DFT results

With ωB97M-V//r²SCAN+rVV10, we obtain for the reaction O-[C3H9Si]* + Hf(NEtMe)4 → O-Hf(NEtMe)3* + [C3H9Si]NEtMe (Hf(NEtMe)4 = tetrakis(ethylmethylamido)hafnium) at a full inhibitor layer of (dimethylamino)trimethylsilane (bound by SiMe3(NMe2) + H* → SiC3H9* + C2H7N; 2.5 per nm²) on amorphous HfO2 film surface with an areal OH density of 6.7/nm² (1.19 nm² of surface per supercell) (remark: not checked against measurements; one patch of a glass that a learned potential made) a saddle-point energy relative to the isolated reactants of 1.98 eV, an activation energy from the adsorbed state of 3.11 eV, a ΔE, separated reactants → adsorbed products of -0.22 eV and a reaction energy between isolated reactants and isolated products of -0.71 eV. With optB88-vdW//r²SCAN+rVV10, we obtain for the reaction O-H* + MoO2Br2 → O-MoO2Br* + HBr at a full inhibitor layer of (dimethylamino)trimethylsilane (bound by SiMe3(NMe2) + H* → SiC3H9* + C2H7N; 2.7 per nm²), less one molecule per cell, on amorphous Al2O3 film surface with an areal OH density of 7.2/nm² (1.11 nm² of surface per supercell) (remark: not checked against measurements; one patch of a glass that a learned potential made; the slab has a lower form) a saddle-point energy relative to the isolated reactants of -0.84 eV, an activation energy from the adsorbed state of 0.63 eV, an inhibitor-induced shift in transition-state energy (inhibited minus uninhibited surface, each at its best site) of 0.11 eV, a ΔE, separated reactants → adsorbed products of -1.08 eV and a reaction energy between isolated reactants and isolated products of -0.61 eV. Calculations on the reaction [C11H19O2]* + MoO2Cl2 → Cl* + [C11H19O2]MoO2Cl at a full inhibitor layer of 2,2,6,6-tetramethyl-3,5-heptanedione (enol) (bound by Hthd + NH2* → C11H19O2* + NH3; 1.7 per nm²), less one molecule per cell, on amorphous Si3N4 surface with 4.3 NH2 nm⁻² and 4.3 NH nm⁻² (1.16 nm² of surface per supercell) with rev-vdW-DF2//r²SCAN+rVV10 (remark: not checked against measurements; its edge-sharing tetrahedra may be unusually reactive; one patch of a glass that a learned potential made; the reference layer relaxed to a lower form; the slab has a lower form) yield a saddle-point energy relative to the isolated reactants of 1.78 eV, an activation energy from the adsorbed state of 2.70 eV, a ΔE, separated reactants → adsorbed products of -1.04 eV and a reaction energy between isolated reactants and isolated products of -0.01 eV. Calculations on the reaction Hf(NMe2)4 → C8H23HfN4* + H* (by C-H scission; Hf(NMe2)4 = tetrakis(dimethylamido)hafnium) at a full inhibitor layer of isopropanol (bound by iPrOH → C3H7O* + ½ H2; 4.0 per nm²) on clean W(110) surface (1.48 nm² of surface per supercell) with optB88-vdW//r²SCAN+rVV10 (remark: not checked against measurements) yield a saddle-point energy relative to the isolated reactants of 0.76 eV, an activation energy from the adsorbed state of 1.65 eV and an inhibitor-induced shift in transition-state energy (inhibited minus uninhibited surface, each at its best site) of 3.69 eV. Calculations on the reaction [C2H2N3]* + Ru(tmm)(CO)3 → [C2H2N3]Ru(tmm)(CO)2* + CO (Ru(tmm)(CO)3 = tricarbonyl(trimethylenemethane)ruthenium) at a full inhibitor layer of 1,2,4-triazole (bound by triazole + OH* → C2H2N3* + H2O; 3.4 per nm²) on amorphous SiO2 film surface with an areal OH density of 4.1/nm² (1.45 nm² of surface per supercell) with ωB97M-V//r²SCAN+rVV10 (remark: not checked against measurements; an unconfirmed saddle; one patch of a glass that a learned potential made; the slab has a lower form) yield a saddle-point energy relative to the isolated reactants of 1.17 eV and an activation energy from the adsorbed state of 1.81 eV. Calculations on the reaction Si-H + H2S → Si-SH + H2 of one molecule with one Si-H bond in amorphous hydrogenated silicon carbonitride (a-SiCN:H) containing 39 at.% hydrogen (Si36N22C28H54 model) (at one 1.49 Å bond picked as typical, with the attacked Si bonded to H at 1.49, N at 1.73, N at 1.78 and C at 1.95 Å, and the leaving H to 1 Si) with rev-vdW-DF2 on r²SCAN+rVV10 geometries (remark: barely checked against measurements; the glass is a bond-switching model; probably about 0.2 eV too low, to judge by coupled cluster on molecules) yield a relative TS energy ΔETS (w.r.t. the gas-phase reactant and guest-free glass) of 1.73 eV and an ETS − E(lowest state of the molecule beside the bond) of 2.21 eV. With optB88-vdW//r²SCAN+rVV10, we obtain for the reaction W(CO)6 → W(CO)5* + CO* at a full inhibitor layer of butanethiol (bound by BuSH → C4H9S* + ½ H2; 5.6 per nm²), less one molecule per cell, on clean TiN(100) (1.78 nm² of surface per supercell) (remark: not checked against measurements; an unconfirmed saddle; the reference layer relaxed to a lower form) a saddle-point energy relative to the isolated reactants of 2.28 eV and an inhibitor-induced shift in transition-state energy (inhibited minus uninhibited surface, each at its best site) of 3.14 eV. With optB88-vdW//r²SCAN+rVV10, we obtain for the reaction Si-H* + Ru(EtCp)(dmpd) → Si-Ru(dmpd)* + EtCpH (with further changes of bonds; Ru(EtCp)(dmpd) = (2,4-dimethylpentadienyl)(ethylcyclopentadienyl)ruthenium) on Si(100)-(2×1) with H-Si-Si-H surface dimers (one H per dimer atom) (1.18 nm² of surface per supercell) (remark: r2SCAN+rVV10 missed its lab check on barriers; a lower path may exist; the saddle covers only part of the step) a saddle-point energy relative to the isolated reactants of 0.70 eV. Calculations on the reaction Si-H* + Ru(EtCp)2 → Si-Ru(EtCp)* + EtCpH (Ru(EtCp)2 = bis(ethylcyclopentadienyl)ruthenium) on 4H-SiC(0001), with one H on each top Si atom (0.98 nm² cell) with r²SCAN+rVV10 (remark: this method missed its lab check on barriers; a lower path may exist; on the hexagonally stacked one of this polytype's two terraces; the saddle covers only part of the step; the saddle may be that of another motion) yield a saddle-point energy relative to the isolated reactants of 2.76 eV. Calculations on the reaction [C6H6N]* + Hf(NMe2)4 → NMe2* + [C6H6N]Hf(NMe2)3 (Hf(NMe2)4 = tetrakis(dimethylamido)hafnium) at a full inhibitor layer of aniline (bound by aniline + OH* → C6H6N* + H2O; 2.7 per nm²) on amorphous MoO3 with 4.1 OH per nm² (a model of molybdenum's native oxide) (1.46 nm² cell) with r²SCAN+rVV10 (remark: not checked against measurements; a structure isn't fully relaxed; an inhibitor lifts off the surface, over an unknown barrier; from a constrained structure, not a true saddle; its electronic state is in doubt; one patch of a glass that a learned potential made) yield a saddle-point energy relative to the isolated reactants of -1.12 eV and an activation energy from the adsorbed state of 0.80 eV. Calculations on the reaction Si-H + HF → Si-F + H2 of one molecule with one Si-H bond in hydrogenated amorphous silicon carbonitride (SiCN:H) with 21% H (modelled as Si46N32C26H28) (at one 1.49 Å bond picked for a low transition state, with the attacked Si bonded to 1 H, 1 N and 2 C, and the leaving H to 1 Si) with PBE0-D3(BJ) on r²SCAN+rVV10 geometries (remark: barely checked against measurements; the glass is a bond-switching model; other bonds change too; this glass's gap and easiest reactions may be those of defects; probably about 0.2 eV too low, to judge by coupled cluster on molecules; the highest of 2 saddles; a higher saddle may lie on the way) yield a relative TS energy ΔETS (w.r.t. the gas-phase reactant and guest-free glass) of 0.42 eV and an ETS − E(lowest state of the molecule beside the bond) of 0.79 eV. With rev-vdW-DF2//r²SCAN+rVV10, we obtain for the reaction HfCp2Cl2 → Hf(C5H5)2Cl* + Cl* (HfCp2Cl2 = dichlorobis(cyclopentadienyl)hafnium) at a full inhibitor layer of butanethiol (bound by BuSH → C4H9S* + ½ H2; 5.7 per nm²), less one molecule per cell, on clean Ru(0001) surface (1.57 nm² of surface per supercell) (remark: not checked against measurements; its electronic state is in doubt) a saddle-point energy relative to the isolated reactants of 2.03 eV, an activation energy from the adsorbed state of 2.58 eV and an inhibitor-induced shift in transition-state energy (inhibited minus uninhibited surface, each at its best site) of 3.75 eV.